Na2LaAcO4 (P21/m) by r2SCAN meta-GGA => enthalpy of formation -2.81 eV/atom
Na2MnN2 (P-3m1) by r²SCAN+rVV10 => enthalpy of formation -0.23 eV/atom